Calculated properties

cassiterite (SnO2), (001) surface, thickness t = 4.8 Å | MACE-MPA-0 (machine-learned potential) | γ_surf: 1.97 J m⁻²
rhombohedral CoNiSi4 (R-3m), neutral Co-site vacancy, pure-element reservoirs, 24-atom supercell | MACE-MPA-0 (machine-learned potential) | defect formation energy: 2.93 eV
ScAlN2 (R-3m), C substituting for N, 1 in 14 | r2SCAN (remark: doubtful: the moment doesn't fit the electron count, so bands are partly filled on this k-mesh) | total spin moment per cell: 0.651 μB | maximum site-projected spin moment: 0.189 μB
orthorhombic Mo2C(010) surface, thickness t = 9.1 Å | PBE | average nearest-neighbor distance ⟨d_NN⟩: 2.081 Å | distance between the top and bottom atomic planes of the slab: 7.659 Å | shortest nearest-neighbor distance: 2.031 Å
SnZrGe2Si2N8 (Pm), B substituting for Ge (site 1 of 2), 1 in 6 | r²SCAN+D3(BJ) (remark: doubtful: it includes the strain energy of another functional's geometry) | substitution energy E_sub: 1.19 eV
fluorite-type LuH2 (Fm-3m), N at the H position, substituted fraction x = 1/16 | PW91 (remark: doubtful) | N(E) within ~0.4 eV of E_F: 0.172 states/eV per atom
TiO2 (Pnma), (001) surface, 13.6 Å film | LDA | conduction band minimum below the vacuum level: 4.51 eV [lab value: TiO2 (phase not stated): electron affinity 3.9 eV]
orthorhombic VW2Ge2Si4(010) surface (Fmmm), thickness t = 8.0 Å | PBE | average nearest-neighbor distance ⟨d_NN⟩: 2.543 Å | distance between the top and bottom atomic planes of the slab: 7.083 Å | shortest nearest-neighbor distance: 2.467 Å
orthorhombic W2C(001) surface (Pbcn), thickness t = 5.2 Å | PBEsol | average nearest-neighbor distance ⟨d_NN⟩: 2.050 Å | distance between the top and bottom atomic planes of the slab: 3.502 Å | shortest nearest-neighbor distance: 2.049 Å
In2GaN3 (Cmc21), (100) surface, 5.2 Å film | PBE0@PBE | computed E_g (direct): 1.800 eV
PdNiSi2 (P21), (100) surface, 4.5 Å film | PBEsol | average nearest-neighbor distance ⟨d_NN⟩: 2.373 Å | distance between the top and bottom atomic planes of the slab: 2.631 Å | shortest nearest-neighbor distance: 2.324 Å
rhombohedral Mg4SSe3(11-20) surface (R3m), thickness t = 8.2 Å | LDA | conduction band minimum below the vacuum level: 3.66 eV
PtNiSi2, film with its surfaces parallel to the (110) planes, approximately 9 Å thick, with Ru on the outermost Ni sites | PBEsol | work function φ: 5.06 eV
hexagonal CaGaGe (P63/mmc), Si at the Ge position, substituted fraction x = 1/12 | PBEsol | lattice parameter a: 4.216 Å | cell parameter along the c axis: 16.85 Å | mean dopant–neighbour distance over the 3 closest atoms: 2.499 Å | relative variation of the volume per atom: -0.332 %
monoclinic In7P5As2 (Cm), neutral As antisite on the In site (site 4 of 4), simulation box of 28 atoms | PBEsol | computed HOMO-LUMO gap: 0.084 eV
hexagonal CsMgCl3(11-20) surface, thickness t = 7.4 Å | PET-MAD-S 1.6 (machine-learned potential) | γ_surf: 0.19 J m⁻²